DFT results

Q: What does DFT-PBEsol give for a neutral Se-on-Sb antisite in In3SbSe2 [I4/mmm] (30-atom cell)?
A: The mean density of states in a window of roughly ±0.4 eV centred on E_F is 0.323 states/eV per atom.

Task: estimate the HISS result for the (001) surface of GdPd2Si [Pnma] (8.3 Å film).
Answer: calculated band-gap energy 0.00 eV

Q: What does EV93 give for Au1 Cs1 Se1 Te2 [C2/c, No. 15] (remark: doubtful)?
A: The average high-frequency dielectric constant is 7.181 and the directionally averaged long-wavelength refractive index is 2.680.

Q: What does HSE12s give for Br1 Cs1 F2 Sn1 (010) [Cm, No. 8] (10.7 Å film)?
A: The calculated band-gap energy is 4.04 eV.

Q: What does r²SCAN+SOC give for intermetallic ScPt2In (110) [P4/mmm, No. 123] (17.0 Å film)?
A: The mean density of states in a window of roughly ±0.2 eV centred on E_F is 0.378 states/eV per atom.

Q: What does SOGGA give for a neutral V vacancy (5-fold site) in TaNbV2O10 [P1] (28-atom cell, from the pure elements) (remark: doubtful: it includes the strain energy of another functional's geometry)?
A: The defect formation enthalpy ΔH_f is 11.63 eV.

Q: What does vdW-DF3-opt2 give for the (100) surface of AlBiO4 [Cmmm] (6.5 Å film)?
A: The IP is 7.43 eV.

Task: estimate the DFT-PBEsol result for a (100) slab of iron thallium sulfide Fe2TlS2 [I4/mmm, No. 139] (7.3 Å film).
Answer: work function φ 4.36 eV

Task: estimate the optB86b-vdW result for intermetallic ScTiAl6 [P4/mmm, No. 123].
Answer: mean density of states in a window of roughly ±0.4 eV centred on E_F 0.424 states/eV per atom

Task: estimate the DFT-PBEsol result for a neutral P-on-Se antisite defect (site 3 of 3) in La8 P3 Se5 [R-3m, No. 166] (32-atom cell, from the pure elements).
Answer: defect formation enthalpy ΔH_f 0.94 eV

Q: What does TASK give for the (100) surface of Cd2ZnSeTe2 [I-4m2] (4.4 Å film)?
A: The electron affinity (EA) is 2.61 eV.

Q: What does AM05 give for LaYZn2In2 [P-3m1] (remark: doubtful: it includes the strain energy of another functional's geometry)?
A: The ΔE_f is -0.45 eV per atom.

Q: What does HISS give for the (010) surface of Cd2HgSe2Te [Cm] (11.0 Å film)?
A: The calculated direct band gap is 1.978 eV.

Task: estimate the DFT-r2SCAN result for intermetallic Pd4Al (001) [P213, No. 198] (6.6 Å film).
Answer: surface energy γ 1.68 J m-2

Q: What does DFT-r2SCAN give for substitutional Ag on the Ni site in C1 Ca2 Ge1 Ni6 [R-3m, No. 166] (1 in 24)?
A: The cell parameter a is 5.350 Å, the unit-cell edge length c is 17.26 Å, the average distance from the dopant atom to the nearest neighboring atom is 2.179 Å and the change in average atomic volume is 1.695 %.

Q: What does HISS give for a sheet of HfV2SnS8 [Pm] (1 layer) (remark: doubtful)?
A: The electron affinity (EA) is 6.34 eV.

Q: What does DFT-r2SCAN give for intermetallic Fe2Ni7 (0001) [P-31m, No. 162] (6.0 Å film)?
A: The work function φ is 4.82 eV.

Task: estimate the DFT-HSE06 result for a neutral Pd vacancy in intermetallic CaMg11Pd [C2/m, No. 12] (52-atom cell).
Answer: mean density of states in a window of roughly ±0.4 eV centred on E_F 0.420 states/eV per atom

Task: estimate the DFT-r2SCAN result for ordered Hf0.4Zr0.6Se2 [P-1, No. 2].
Answer: calculated maximum gap around the Fermi energy 0.680 eV and calculated occupied-unoccupied gap 0.680 eV

Measurements on Fe3Ga (Fm-3m) find an ordered moment of 1.5 μB (for Fe, 298 K, site A).
Task: estimate the OFR2 result for L12 Fe3Ga.
Answer: mean density of states in a window of roughly ±0.4 eV centred on E_F 0.556 states/eV per atom, spin polarization near the Fermi level -21.78 % and largest local spin magnetic moment μ_spin 2.389 μB

Q: What does DFT-PBEsol give for intermetallic ScNi2Al2 [P4/nmm, No. 129]?
A: The mean density of states in a window of roughly ±0.4 eV centred on E_F is 0.669 states/eV per atom.

Q: What does PET-OMat-S (machine-learned potential) give for intermetallic Au2Zn2In [P4/mbm, No. 127]?
A: The min. optical phonon freq. at Γ (imag. as negative) is -47.87 cm⁻¹.

Q: What does DFT-PBEsol give for MnFe3Co [Imm2] (remark: doubtful)?
A: The bulk elastic modulus is 234 GPa.

Q: What does DFT-PBEsol give for a (010) slab of barium scandium gold selenide BaScAuSe3 [P21/m, No. 11] (10.2 Å film)?
A: The electron affinity (EA) is 3.96 eV.